First-principles data

At the r2SCAN with a full core hole level, a hydroxyl's O at interstitial H (charge +1) in amorphous InGaZnO4 (cooled at 3 K/ps) (remark: such values missed their lab check; a learned potential made the glass; most sites include a lasting rearrangement of the glass) shows a centroid energy Ec of the O K-edge X-ray absorption spectrum (integration window 528–548 eV, 1 eV broadening, measured ZnO peak as energy calibrant, largest value for 15 sites) of 539.66 eV, a site-to-site scatter of the normalized first moment of the O K-edge absorption spectrum (1σ, 15 sites) of 0.24 eV, an O K-edge XAS onset shift vs. the same atom without the defect (mean of 15 sites) of 1.76 eV, an edge-onset shift ΔE in the O K-edge absorption spectrum versus the same atom in the defect-free host, lowest of 15 sites of 1.29 eV, a shift in the O K-edge onset energy relative to the same atom in the defect-free structure, highest value among 15 sites of 2.36 eV and a SD (1σ) of the shift in O K-edge XANES onset energy over 15 sites of 0.32 eV.
According to DFT-HSE06, Au at an interstitial site in baddeleyite-type HfO2 (lowest-energy configuration for each charge state) (remark: not checked against measurements) has a ΔE_form at ε_vol = -1.5% (hydrostatic), q = +1, EF at VBM of 222 meV, a ΔE_form at ε_vol = +1.5% (hydrostatic), q = +1, EF at VBM of -234 meV, a ΔE_form (-2% biaxial strain, (001) plane, q = +1, EF at VBM) of 422 meV, a ΔE_form (+2% biaxial strain, (001) plane, q = +1, EF at VBM) of -442 meV, a strain-induced shift in formation energy for charge state q = +1 with EF at the valence band maximum, uniaxial stress along [100], ε = -1% of 41 meV and a strain-induced shift in formation energy for charge state q = +1 with EF at the valence band maximum, uniaxial stress along [100], ε = +1% of -42 meV.
According to rev-vdW-DF2, oxygen adatom on (CH3)3CN-precovered molybdenum (110) (2.9 × 10¹⁴ (CH3)3CN per cm²) (1.75 nm² surface supercell) (remark: this method missed its lab check on clean surfaces; the clean surface's cell may differ in width) has a change in adsorption energy relative to the clean surface (positive = weaker binding) of -0.09 eV.
At the optB86b-vdW level, a 4-layer stack of InSe in AbbA CaaC AbbA BccB stacking (bottom-up stacking notation, uppercase anions) (remark: not checked against measurements) shows a difference in mean electrostatic potential at the atomic sites (layer 2 minus layer 1, counted from the bottom) of 30.7 mV, a difference in mean electrostatic potential at the atomic sites (layer 3 minus layer 2, counted from the bottom) of -9.5 mV and a difference in mean electrostatic potential at the atomic sites (layer 4 minus layer 3, counted from the bottom) of -28.4 mV.
According to PBEsol + Boltzmann transport with electron-phonon scattering, hexagonal close-packed Na (remark: the same calculation in r2SCAN missed its lab check on Hall coefficients for a constant mean free path) has an ordinary RH (B ∥ a, B → 0, 295 K) of -2.27 ×10⁻¹⁰ m³/C, a weak-field ordinary Hall constant at 295 K for a c-axis field (positive if hole-like) of -2.27 ×10⁻¹⁰ m³/C, an ordinary RH at 295 K (low-field limit, directional average, negative if electron-like) of -2.27 ×10⁻¹⁰ m³/C and a 295 K Hall mobility calculated from directional means (phonon scattering only) of 67 cm²/Vs.
At the ωB97M-V//r2SCAN+rVV10 level, Al(OEt)3 adsorbed on α-cristobalite SiO2(101) with 4.9 single silanols per nm² (non-dissociative adsorption, θ = 0.61 nm⁻²) (remark: the same calculation in r2SCAN+rVV10 missed its lab check; counts from the monomer, though the vapour can be largely dimers) shows an adsorption energy, negative when adsorption is favourable of -2.09 eV.
According to ωB97M-V/SMD//B3LYP-D4, the oxidation of the Si-Si bond in the silicon cluster model SiH2(SiH3)-SiH3 by aqueous H2O2/NH3 (stepwise oxidation mechanism, with 3 additional explicit waters, etchant as a preformed complex at 1 M) (remark: this method missed its lab check) has an overall free-energy barrier ΔG‡ (25 °C, largest climb from the reactants or any earlier minimum) of 86.0 kJ mol⁻¹ and a log10 k (Eyring, per bond, k in s⁻¹, 25 °C, 1 M preassociated etchant) of -2.3.
According to r2SCAN+rVV10, a 180° domain wall of (010) orientation in Zr0.875Ti0.125O2 in its polar orthorhombic Pca2_1 structure (tetragonal component conserved, polar layers matched across the boundary, one sample of random alloy disorder on 216 sites) (remark: not checked against measurements; the walls aren't all flat) has a domain wall energy density of 207 mJ/m².
At the rev-vdW-DF2 level, the reaction cyclo[CH2CHCHCHCHCH]* → C6H6* + H* on N/Ti-terminated TiN(100) (remark: this method missed its lab check) shows an ETS − EIS, with the adsorbed reactant as initial state of 0.70 eV.
According to r2SCAN+rVV10, a 2-atom Ag cluster adsorbed on H-passivated Si(100)-2×1, one H bonded to every dimer atom (energetically preferred 3D or upright adsorption geometry) has a smallest Ag-Ag separation within the cluster of 2.56 Å, a nearest-neighbor distance to a surface Si atom of 2.59 Å, a Q_Bader of the cluster of -0.10 e, a cluster-projected net spin moment, Hirshfeld scheme of 0.0 μB and a binding energy of the cluster to the surface, relative to the free cluster in the same frozen geometry (positive if bound) of 1.13 eV.
According to rev-vdW-DF2, the band of the antisymmetric N-H stretch of weakly hydrogen-bonded NH2 bonded to Si (4 modes per cell) at the reacting site before the step N-MoF5* + NH3 → N-MoF4(NH2)* + HF (earlier: MoF6 binds at N-H and loses F as HF; one surface proton had also moved) on (0001)-oriented β-Si3N4 with 6.0 NH2 and 6.0 NH surface species per nm² (1.5 nm² supercell) (remark: such values missed their lab check in r2SCAN+rVV10) has an intensity-weighted ⟨ν̃_harm⟩ of 3506 cm⁻¹.
According to DD-RSH-CAM, Ni on the B site in h-BN [P63/mmc] (remark: less sure for a partly filled d or f shell; this method missed its lab check) has a donor level (0/+) above Ev of 1.29 eV, a donor level (0/+) below Ec of 5.44 eV, an acceptor level (-/0) above Ev of 2.85 eV and an acceptor level (-/0) below Ec of 3.88 eV.